When the band of the Si-O stretch of OH bonded to Ga and Si (one mode per cell) at the reacting site before the step Ga-O-H* + HfCl4 → Ga-O-HfCl3* + HCl (earlier: GaMe3 binds at O-H and loses Me as CH4, then H2O replaces the grafted group's Me with OH, releasing CH4 (twice)) on (101) surface of α-cristobalite SiO2 with 4.9 Q³ silanols/nm² (cell area 1.6 nm²) is calculated with r2SCAN+rVV10 (remark: such values missed their lab check in r2SCAN+rVV10), the harmonic wavenumber is 817 cm-1.